Computed values

| formula | functional | remark | result |
|---|---|---|---|
| Ir3Ba gate on ZrO2 | DFT (r2SCAN) | a learned potential made the glass | work function of the parted electrode 2.345 eV; unrelaxed work of separation 1.797 J/m² |
| crystalline Re3Hf gate on Al2O3, with 7 interfacial O atoms per nm² | r2SCAN with HSE06 band edges | a learned potential made the glass; doubtful | hole barrier 3.669 eV |
| W(110) on AlF3(10−10) (rhombohedral trifluoride structure) | r2SCAN+rVV10 | - | spacing 2.11 Å |
| CdTe(001) with a PdGe overlayer | DFT (r2SCAN) | - | interface energy 0.60 J/m² |
| vertical HfS3/GaS heterostructure of monolayers | r2SCAN+rVV10 with HSE06 band edges | - | electron barrier from the lower sheet into the upper -1.104 eV |
| BAs(001) with a MoNi4 overlayer | r2SCAN with HSE06 band edges | this method failed its lab check | electron barrier 1.33 eV; hole barrier 0.43 eV |
| F-43m BAs(110) on Pn-3m SiC2N4(110) | r2SCAN+rVV10 with HSE06 band edges | - | valence offset (film less substrate) 2.15 eV; conduction offset (film less substrate) -1.66 eV |
| MgB7(001)/BaBiO3(001) interface | r2SCAN+rVV10 | - | work of separation 4.01 J/m²; shortest distance across 1.41 Å; interface dipole 1.99 eV |